DFT-LDA run on Al2 Ga2 N5 Sc1 in R3m (remark: doubtful) finished: effective mass of electrons = 1.07 mₑ
DFT (r2SCAN) run on Cu1 O7 P2 Zn1 in P1 finished: effective mass of electrons = 2.01 mₑ
DFT (PBEsol) run on H2 Rb2 S1 in C2/c finished: effective mass of electrons = 0.58 mₑ
DFT (r2SCAN) run on Cs1 In1 O4 Rb1 Tl1 in P2/m finished: effective mass of electrons = 0.31 mₑ
rVV10 run on Br5 I3 Mg2 V2 in Cm (remark: not the ground state; doubtful) finished: effective mass of electrons = 2.32 mₑ
HSE06+D3(BJ) run on Ag2 F6 Te1 in R-3 finished: effective mass of electrons = 1.68 mₑ
hybrid DFT (HSE06) run on Ba1 Bi2 Na2 Sr1 in P-4m2 finished: effective mass of electrons = 0.15 mₑ
DFT (PBEsol) run on BeGeN2 in I-42d (remark: doubtful) finished: effective mass of electrons = 0.37 mₑ
SG4 run on Ca1 O3 Pd1 in P6322 (remark: doubtful) finished: effective mass of electrons = 2.16 mₑ
LDA (VWN) run on rock-salt SrO in Fm-3m, at 12 GPa finished: effective mass of electrons = 0.47 mₑ; vs observed: SrO (Fm-3m) at ambient pressure: electron mass = 0.77 m_e (polaron, Hall mobility)
MVS run on Rb4H3Cl in Pm-3m finished: effective mass of electrons = 0.52 mₑ
DFT (r2SCAN) run on Lu2 O5 Zr1 in C2/c finished: effective mass of electrons = 2.06 mₑ
DFT (r2SCAN) run on I6 K2 Rb1 Y1 in R3 (remark: doubtful: two programs disagree under PBEsol) finished: effective mass of electrons = 3.43 mₑ
DFT (r2SCAN) run on Ba1 Br6 Cs1 Sb1 in P312 finished: effective mass of electrons = 1.19 mₑ
DFT (r2SCAN) run on Hg1 S2 Se2 Zn3 in R3m finished: effective mass of electrons = 0.12 mₑ
r2SCAN+D3(BJ) run on Cd5S3SeTe in Imm2 finished: effective mass of electrons = 0.12 mₑ
mTASK run on La1 Lu1 O6 Sc2 in P3m1 finished: effective mass of electrons = 1.25 mₑ
TASK run on strontium trisulfide (SrS3) in P-421m finished: effective mass of electrons = 0.76 mₑ
SG4 run on La2YScO6 in R3 (remark: doubtful) finished: effective mass of electrons = 0.68 mₑ
DFT (PBEsol) run on Mg2SiGeAs4 in I-4 (remark: doubtful) finished: effective mass of electrons = 0.11 mₑ
DFT (r2SCAN) run on Al2 Ga3 N4 P1 in Cm finished: effective mass of electrons = 0.21 mₑ
DFT (PBEsol) run on Ga1 La1 Te2 in Pmc21 finished: effective mass of electrons = 0.73 mₑ
TASK run on Cd4 Mg1 Se6 Zn1 in P3m1 finished: effective mass of electrons = 0.18 mₑ
TASK run on Al3 Bi1 P2 in P-4m2 finished: effective mass of electrons = 0.41 mₑ
MS2 run on F8 Sn1 Sr2 in C2/m finished: effective mass of electrons = 0.73 mₑ
TM run on C2 Ca3 Se1 Si1 in Cmmm finished: effective mass of electrons = 0.28 mₑ
hybrid DFT (HSE06) run on Cu1 S1 Sc1 Se1 in P3m1 finished: effective mass of electrons = 0.89 mₑ
DFT-LDA run on F1 Te1 Y1 in Cmcm finished: effective mass of electrons = 2.56 mₑ
vdW-DF2 run on Mg2 O6 Si1 Sn1 in R3 finished: effective mass of electrons = 0.37 mₑ
DFT (PBEsol) run on In1 N3 Sc1 Y1 in Imm2 finished: effective mass of electrons = 0.38 mₑ
DFT (r2SCAN) run on Pt1 S7 Se1 Sn3 in R3m (remark: doubtful: two programs disagree under PBEsol) finished: effective mass of electrons = 0.51 mₑ
revTPSS run on O6 Sn1 Ti2 in P-31m finished: effective mass of electrons = 0.78 mₑ